According to DFT-r2SCAN, Fe₂Ni [P-3m1] has a density of states within about 0.2 eV of the Fermi level of 0.896 states/eV per atom, a mean Fermi velocity of 3.403 10⁵ m/s, a spin polarisation near the Fermi level of -71.65 % and a largest spin moment on one atom of 2.736 μB.
According to MGGAC, Sc₄Zr₂Al₂SiC [I4/mmm] (uniaxial strain ε = -2.4% along [100]) has a density of states within about 0.2 eV of the Fermi level of 0.430 states/eV per atom.
At the PBEsol+SOC level, CsNbCl3 [P63/mmc] (remark: doubtful: the k-mesh, or the interpolation on it, may be too coarse) shows a density of states within about 0.2 eV of the Fermi level of 0.095 states/eV per atom.
At the DFT-r2SCAN level, FeB-type MnB [Pnma] shows a density of states within about 0.2 eV of the Fermi level of 0.216 states/eV per atom, a spin polarisation near the Fermi level of -21.62 % and a largest spin moment on one atom of 2.275 μB.
At the DFT-PBEsol level, Ti₃As [Pm-3n] shows a density of states within about 0.2 eV of the Fermi level of 1.481 states/eV per atom.
According to DFT-PBEsol, TiV₂W [Immm] (-3% biaxial (100) strain at constant perpendicular cell length) has a density of states within about 0.2 eV of the Fermi level of 1.335 states/eV per atom, a mean Fermi velocity of 3.338 10⁵ m/s, an energy relative to the unstrained cell of 37.97 meV/atom and a mean in-plane stress, positive in tension of -14.98 GPa.
At the DFT-r2SCAN level, Ag5PdAl [P1] (at 8 GPa) shows a density of states within about 0.2 eV of the Fermi level of 0.282 states/eV per atom.
At the HSEsol level, AuPd5 [C2/m] (at 16 GPa) shows a density of states within about 0.2 eV of the Fermi level of 1.104 states/eV per atom.
According to DFT (LDA), Ba2CoAgN [P4/mmm] has a density of states within about 0.2 eV of the Fermi level of 0.484 states/eV per atom.
According to r²SCAN+rVV10, Pd₅ZnBi [P4/mmm] has a density of states within about 0.2 eV of the Fermi level of 0.511 states/eV per atom.
At the LAK level, AgSnSb [P3m1] shows a density of states within about 0.2 eV of the Fermi level of 0.353 states/eV per atom and a mean Fermi velocity of 7.734 10⁵ m/s.
According to DFT-r2SCAN, Ir₃Ag₂Cu₂ [I4mm] has a density of states within about 0.2 eV of the Fermi level of 0.664 states/eV per atom.
At the DFT (LDA) level, CrNi₂Ga [P4/mmm] shows a density of states within about 0.2 eV of the Fermi level of 0.772 states/eV per atom, a mean Fermi velocity of 2.807 10⁵ m/s, a spin polarisation near the Fermi level of 15.95 %, a shear modulus (Hill average) of 78.88 GPa, a Young's modulus (Hill average) of 209.3 GPa and an elastic constant C11 of 260.0 GPa.
According to OFR2, Cr₆RuPd [Pm-3] has a density of states within about 0.2 eV of the Fermi level of 1.199 states/eV per atom.
At the DFT (LDA) level, FeNiCu₂ [P4mm] shows a density of states within about 0.2 eV of the Fermi level of 0.699 states/eV per atom, a mean Fermi velocity of 3.756 10⁵ m/s, a spin polarisation near the Fermi level of -33.81 %, a largest spin moment on one atom of 2.228 μB, a magnetocrystalline anisotropy (positive for an easy axis) of 0.038 meV/atom and a magnetocrystalline anisotropy per volume (positive for an easy axis) of 0.566 MJ/m³.
According to DFT (LDA), Cd₂WNbN₄ [P-6m2] (at 10 GPa) has a density of states within about 0.2 eV of the Fermi level of 0.333 states/eV per atom.
At the DFT-PBEsol level, TiMoMn₄ [F-43m] (+1.6% biaxial (001) strain at constant perpendicular cell length) (remark: doubtful: the average over energy may be far from the value at the Fermi level itself, and can even change the other way) shows a density of states within about 0.2 eV of the Fermi level of 1.659 states/eV per atom.
According to TM, SrHgIn₃ [I4mm] has a density of states within about 0.2 eV of the Fermi level of 0.262 states/eV per atom.
At the DFT (LDA) level, Pt₂CuAl [P4/mmm] shows a density of states within about 0.2 eV of the Fermi level of 0.181 states/eV per atom and a mean Fermi velocity of 6.185 10⁵ m/s.
According to LAK, TaMoC₂ [P-6m2] (+2.25% [0001]/[11-20] shear strain) has a density of states within about 0.2 eV of the Fermi level of 0.502 states/eV per atom and a mean Fermi velocity of 3.715 10⁵ m/s.
At the DFT (LDA) level, AsAlNSb [P3m1] shows a density of states within about 0.2 eV of the Fermi level of 0.289 states/eV per atom.
At the DFT-PBEsol level, Hf₆ScGaN [F-43m] shows a density of states within about 0.2 eV of the Fermi level of 1.071 states/eV per atom.
At the DFT-PBEsol level, Mg2PtPd3 [Cmmm] shows a density of states within about 0.2 eV of the Fermi level of 0.473 states/eV per atom, a shear modulus (Hill average) of 53.73 GPa, a Young's modulus (Hill average) of 143.3 GPa, a Poisson's ratio (Hill average) of 0.334, a longitudinal speed of sound in a polycrystal of 4.578 km/s and a transverse speed of sound in a polycrystal of 2.288 km/s.
At the DFT-r2SCAN level, FeB4 [Pnnm] (+3% biaxial strain in the (001) plane, other dimensions held) shows a density of states within about 0.2 eV of the Fermi level of 0.383 states/eV per atom, an energy relative to the unstrained cell of 29.11 meV/atom and a mean in-plane stress, positive in tension of 20.67 GPa.
According to HISS, Ni3AgSn2Sb [Cm] (+3% biaxial strain in the (100) plane) has a density of states within about 0.2 eV of the Fermi level of 0.276 states/eV per atom, an energy relative to the unstrained cell of 15.60 meV/atom and a mean in-plane stress, positive in tension of 4.690 GPa.
At the DFT-HSE06 level, In₆CN₂ [C2/m] shows a density of states within about 0.2 eV of the Fermi level of 0.198 states/eV per atom.
According to DFT-r2SCAN, L12 Fe₃Al [Pm-3m] has a density of states within about 0.2 eV of the Fermi level of 0.392 states/eV per atom, a mean Fermi velocity of 3.627 10⁵ m/s, a spin polarisation near the Fermi level of -42.32 %, a shear modulus (Hill average) of 43.52 GPa, a Young's modulus (Hill average) of 120.4 GPa and an elastic constant C11 of 173.2 GPa. Experimentally, Fe3Al (Fm-3m) has a Young's modulus of 141 GPa.
According to DFT-r2SCAN, BaSrCrSnO₆ [F-43m] has a density of states within about 0.2 eV of the Fermi level of 0.489 states/eV per atom, a spin polarisation near the Fermi level of 100 % and a largest spin moment on one atom of 2.114 μB.
At the DFT-HSE06 level, Au₅Zn₃ [P4/mmm] (at 20 GPa) shows a density of states within about 0.2 eV of the Fermi level of 0.174 states/eV per atom.
At the DFT-HSE06 level, Mo₃Au₅ [Cmmm] (at 6 GPa) shows a density of states within about 0.2 eV of the Fermi level of 0.583 states/eV per atom.
At the DFT-PBEsol level, CaYSe2 [R-3m] (+4.5% biaxial strain in the (0001) plane) shows a density of states within about 0.2 eV of the Fermi level of 0.427 states/eV per atom, a mean Fermi velocity of 5.619 10⁵ m/s, an energy relative to the unstrained cell of 29.54 meV/atom and a mean in-plane stress, positive in tension of 4.301 GPa.
At the AM05 level, AuPd2CoSn2 [P3m1] shows a density of states within about 0.2 eV of the Fermi level of 0.596 states/eV per atom.